Calculated properties

KAsCO (R3m); LDA; minimum optical phonon frequency ω$_{min}$ at the Γ point (imaginary modes negative) 58.72 1/cm
Mo$_{2}$S$_{2}$SeTe (P3m1), +3% biaxial strain in the (0001) plane; PET-MAD-S 1.6+D3(BJ) (machine-learned potential); minimum optical phonon frequency ω$_{min}$ at the Γ point (imaginary modes negative) 28.40 1/cm
ScBi2AlO6 (P-6m2); MACE-MPA-0+D3(BJ) (machine-learned potential); minimum optical phonon frequency ω$_{min}$ at the Γ point (imaginary modes negative) 50.57 1/cm
zinc-blende GaSb (F-43m), +2% biaxial strain in the (001) plane, other dimensions held; PBE; minimum optical phonon frequency ω$_{min}$ at the Γ point (imaginary modes negative) 199.7 1/cm
Ti$_{2}$ZrHfN$_{4}$ (Pmmm), +1.6% biaxial strain in the (010) plane, other dimensions held; PBEsol; minimum optical phonon frequency ω$_{min}$ at the Γ point (imaginary modes negative) 80.51 1/cm
Cd$_{2}$Ge$_{2}$N$_{3}$I$_{3}$ (R3); SevenNet-0 (machine-learned potential); minimum optical phonon frequency ω$_{min}$ at the Γ point (imaginary modes negative) -43.62 1/cm
ordered HgSe$_{0.5}$Te$_{0.5}$ (P$\bar{4}$m2); Stillinger-Weber (force field); minimum optical phonon frequency ω$_{min}$ at the Γ point (imaginary modes negative) 58.26 1/cm
GaInZnO$_{4}$ (R3m); PBEsol; minimum optical phonon frequency ω$_{min}$ at the Γ point (imaginary modes negative) 86.71 1/cm
ordered Cd$_{0.75}$Zn$_{0.25}$S (P$\bar{4}$3m), +3% shear strain between [001] and [110]; PBEsol; minimum optical phonon frequency ω$_{min}$ at the Γ point (imaginary modes negative) 53.14 1/cm
Sn2GeSiO8 (Pmmm); SevenNet-l3i5 (machine-learned potential); minimum optical phonon frequency ω$_{min}$ at the Γ point (imaginary modes negative) 107.4 1/cm
ZnCa$_{4}$O$_{5}$ (I4/mmm); rigid-ion Morse (force field); minimum optical phonon frequency ω$_{min}$ at the Γ point (imaginary modes negative) -180.4 1/cm
TaLi$_{2}$SbN$_{4}$ (C2/m); MACE-MPA-0 (machine-learned potential); minimum optical phonon frequency ω$_{min}$ at the Γ point (imaginary modes negative) -116.5 1/cm
In$_{3}$AsSb$_{2}$ (Imm2), +1.5% uniaxial strain along [100]; PBEsol; minimum optical phonon frequency ω$_{min}$ at the Γ point (imaginary modes negative) 33.00 1/cm
GaLa$_{2}$BO$_{6}$ (Fm$\bar{3}$m); MACE-MPA-0 (machine-learned potential); minimum optical phonon frequency ω$_{min}$ at the Γ point (imaginary modes negative) -390.8 1/cm
MoWS$_{2}$Se$_{2}$ (P3m1), +2.4% biaxial strain in the (0001) plane, other dimensions held; PBE+D3(BJ); minimum optical phonon frequency ω$_{min}$ at the Γ point (imaginary modes negative) 26.55 1/cm
AgScOS (P3m1); MACE-MPA-0 (machine-learned potential); minimum optical phonon frequency ω$_{min}$ at the Γ point (imaginary modes negative) 52.74 1/cm
B1 HfC, +2.25% shear strain between [001] and [110]; PET-MAD-S 1.6 (machine-learned potential); minimum optical phonon frequency ω$_{min}$ at the Γ point (imaginary modes negative) 407.8 1/cm
1T-RhTe$_{2}$, +2.4% biaxial strain in the (0001) plane, other dimensions held; PBEsol; minimum optical phonon frequency ω$_{min}$ at the Γ point (imaginary modes negative) 108.8 1/cm
ordered InP$_{0.5}$Sb$_{0.5}$ (P3m1); PBEsol; minimum optical phonon frequency ω$_{min}$ at the Γ point (imaginary modes negative) 32.43 1/cm
ordered CdS$_{0.5}$Te$_{0.5}$ (P3m1), +3% biaxial strain in the (0001) plane; r2SCAN; minimum optical phonon frequency ω$_{min}$ at the Γ point (imaginary modes negative) 34.55 1/cm
HgCuAgI$_{4}$ (P222), +2.4% biaxial strain in the (100) plane; PBE+D3; minimum optical phonon frequency ω$_{min}$ at the Γ point (imaginary modes negative) -72.06 1/cm
SbGaS$_{2}$Te (Imm2); PBE; minimum optical phonon frequency ω$_{min}$ at the Γ point (imaginary modes negative) -137.4 1/cm
Cr$_{2}$CsP$_{2}$ (I4/mmm); PET-OMat-S (machine-learned potential); minimum optical phonon frequency ω$_{min}$ at the Γ point (imaginary modes negative) 56.41 1/cm
tetragonal ZrO$_{2}$, +2% uniaxial strain along [001]; CHGNet 0.3.0 (machine-learned potential); minimum optical phonon frequency ω$_{min}$ at the Γ point (imaginary modes negative) -62.27 1/cm
PbSi$_{2}$C$_{3}$ (P3m1); PBE; minimum optical phonon frequency ω$_{min}$ at the Γ point (imaginary modes negative) 101.2 1/cm
ordered Mg$_{0.5}$Zn$_{0.5}$O (Pmc2$_{1}$); PET-OMat-S+D3(BJ) (machine-learned potential); minimum optical phonon frequency ω$_{min}$ at the Γ point (imaginary modes negative) 97.63 1/cm
BaCaO6Sn2 (P4/mmm); SevenNet-l3i5 (machine-learned potential); minimum optical phonon frequency ω$_{min}$ at the Γ point (imaginary modes negative) -127.2 1/cm
InScO3 (R3c); PBEsol; minimum optical phonon frequency ω$_{min}$ at the Γ point (imaginary modes negative) 140.8 1/cm
BaPd2P2 (P4/mmm); PBEsol; minimum optical phonon frequency ω$_{min}$ at the Γ point (imaginary modes negative) 89.88 1/cm
GeIn$_{2}$S$_{2}$Te$_{2}$ (I$\bar{4}$m2); PET-MAD-S 1.6 (machine-learned potential); minimum optical phonon frequency ω$_{min}$ at the Γ point (imaginary modes negative) -175.5 1/cm
ordered Sn$_{0.5}$Si$_{0.5}$C (P3m1), -0.75% biaxial strain in the (0001) plane; PBEsol; minimum optical phonon frequency ω$_{min}$ at the Γ point (imaginary modes negative) 164.0 1/cm
Hf2ZrCN2 (Imm2); PET-OMat-S (machine-learned potential); minimum optical phonon frequency ω$_{min}$ at the Γ point (imaginary modes negative) 126.1 1/cm